Simulation summary

With r²SCAN, we obtain for the (110) surface of Fe7Pt (space group Im-3m) (ending in 4 Fe over Fe3Pt) a work function of 4.77 eV.

With r²SCAN, we obtain for the (001) surface plane of tetragonal NbRu (top layer Nb, then Ru) a work function of 4.50 eV.

Calculations on the (0001) surface plane of HfCo6Ge6 (space group P6/mmm) (top layer a half-occupied layer of Ge, then Ge) with r²SCAN yield a work function of 4.93 eV.

With r²SCAN, we obtain for the (100) surface plane of Tb3Ru2Ge3 (space group Cmcm) (top layer Tb3Ru2Ge3, then Tb3Ru2Ge3) a work function of 4.09 eV.

Calculations on the (101) surface plane of WNi6Ga (space group P4/mmm) (top layer NiGa, then 2 Ni) with r²SCAN yield a work function of 4.43 eV.

Calculations on the (110) surface plane of TaNi4Pd (space group F-43m) (top layer TaNi2Pd, then 2 Ni) with r²SCAN yield a work function of 4.50 eV.

With r²SCAN, we obtain for the (0001) surface of delta-WN (space group P-6m2) (ending in half a plane of N over W) a work function of 5.88 eV. Measurements on WN (phase not stated) find a work function of 5 eV.

With r²SCAN, we obtain for the (10-10) surface plane of Mg2Pd3Cu (space group P-3m1) (top layer a half-occupied layer of PdCu, then MgPd) a work function of 4.29 eV.